{"formula": "Ni3Cu", "sg": "I4/mmm", "case": "interstitial He", "xc": "r²SCAN", "He–host binding energy for a single guest atom [eV]": -4.49, "effective volume of one added helium atom [Å3]": 8.4, "change in the cell's net magnetic moment due to a single helium interstitial [μB]": 0.01}
{"formula": "La2Pd5Ge2", "sg": "P4/mmm", "xc": "r²SCAN", "bulk modulus B [GPa]": 112}
{"formula": "Cu16Fe8SnSi7Se32", "sg": "C2", "xc": "r²SCAN", "bulk modulus B [GPa]": 70}
{"formula": "LiYNi2Ge2", "sg": "Pmc2_1", "xc": "r²SCAN", "density ρ [g/cm3]": 6.33, "E_hull (compound itself excluded from the hull) [meV/atom]": 41, "E_coh [eV/atom]": 4.39, "electronic density of states at the Fermi level N(E_F) [per eV per atom]": 0.52}
{"formula": "Mg3CdSe4", "sg": "P-43m", "case": "(331) slab", "xc": "r²SCAN", "surface energy γ [J/m²]": 0.64}
{"formula": "ZrTaOs", "sg": "P4/nmm", "xc": "r²SCAN", "bulk modulus B [GPa]": 195}
{"formula": "K2PbCr2O8", "sg": "R-3m", "xc": "r2SCAN+rVV10", "electron DOS mass [m_e]": 6.09, "density of states effective mass of holes m_dh [m_e]": 15.34, "minimum energy separation to the next conduction band for states near the CBM [eV]": 0.00, "lightest principal electron mass [m_e]": 1.33, "absolute CBM offset between spin channels [eV]": 0.00, "splitting between the lowest and next conduction bands at the conduction band minimum [eV]": 0.00}
{"formula": "inverse spinel MgGa2O4", "sg": "Imma", "case": "(001) slab", "xc": "r²SCAN", "remark": "may be polar", "surface energy γ [J/m²]": 2.11}
{"formula": "Bi3SbSe6", "sg": "P2_1/m", "xc": "r2SCAN+rVV10", "heat of formation [eV/atom]": -0.38}
{"formula": "Ta4C3", "sg": "R3m", "xc": "r²SCAN", "surface energy of the most stable facet and termination [J/m²]": 3.47}
{"formula": "palmierite-type Ba3Nb2O8", "sg": "R-3m", "xc": "r²SCAN", "particle elongation (Gibbs–Wulff construction)": 1.08, "flatness of the minimum-surface-energy crystal shape": 1, "Wulff area ratio A_{hkl}/A_total for the dominant form [%]": 29, "⟨γ⟩_Wulff [J/m²]": 0.635, "formation energy of a 5 nm nanoparticle [eV/atom]": -3.075, "sphericity Ψ of the equilibrium particle shape": 0.96}
{"formula": "NaSmO2", "sg": "I41/amd", "xc": "r²SCAN", "density ρ [g/cm3]": 5.82, "E_hull (compound itself excluded from the hull) [meV/atom]": -108}
{"formula": "Mn3MoSe6", "sg": "R-3", "xc": "r²SCAN", "maximum local magnetic moment [μB]": 3.97, "saturation magnetic polarisation J_s [T]": 0.52, "absolute DOS spin polarization at E_F [%]": 49}
{"formula": "Nb2Sb4O11", "sg": "P-1", "xc": "r²SCAN", "particle elongation (Gibbs–Wulff construction)": 1.19, "flatness of the minimum-surface-energy crystal shape": 1.13, "Wulff area ratio A_{hkl}/A_total for the dominant form [%]": 29, "⟨γ⟩_Wulff [J/m²]": 0.405, "formation energy of a 5 nm nanoparticle [eV/atom]": -1.944, "sphericity Ψ of the equilibrium particle shape": 0.87}
{"formula": "perovskite LaTmO3", "xc": "r²SCAN", "G [GPa]": 74, "Young's modulus [GPa]": 192}
{"formula": "TaGe2", "sg": "P6222", "case": "no spin", "xc": "r²SCAN", "density ρ [g/cm3]": 11.26, "E_coh [eV/atom]": 5.44, "electronic density of states at the Fermi level N(E_F) [per eV per atom]": 0.39, "expt.": "TaGe2 (CrSi2 type, P6222): density 11.392 g/cm³ (X-ray density)"}
{"formula": "Ba4Ga4SnSe12", "sg": "P-42_1c", "xc": "HSE06", "calculated smallest direct gap [eV]": 2.43, "calculated band gap in the presence of spin-orbit coupling [eV]": 2.29, "expt.": "band gap 2.16 eV (tetragonal)"}
{"formula": "LaPt2Al2", "sg": "P4/nmm", "case": "(201) slab", "xc": "PBEsol", "WF [eV]": 3.70}
{"formula": "Sm11Y5O24", "sg": "P1", "xc": "r²SCAN", "remark": "4f levels left out", "calculated smallest direct gap [eV]": 4.43}
{"formula": "CdI2-type ZrSe2", "xc": "r2SCAN+D4", "mean atomic volume [Å^3/atom]": 26.1}
{"formula": "CuAl7W12O48", "sg": "P1", "xc": "HSE06", "calculated smallest direct gap [eV]": 2.46}
{"formula": "Sr24V15O60(PO4)", "sg": "R3m", "xc": "r²SCAN", "total magnetic moment per atom [μB per atom]": 0.00}
{"formula": "BaPd3Cu2", "sg": "P6/mmm", "xc": "r²SCAN", "mean atomic volume [Å^3/atom]": 18.1}
{"formula": "Ti2InN", "sg": "P6_3/mmc", "case": "(10-10) slab", "xc": "the study of adsorption in HSE06+D4 (starting from r2SCAN's structures)", "adsorption energy ΔE_H calculated with HSE06+D4 [eV]": -0.67, "OH adsorption energy (HSE06+D4) [eV]": -1.50, "E_ads(H) − E_ads(OH) (HSE06+D4) [eV]": 0.84}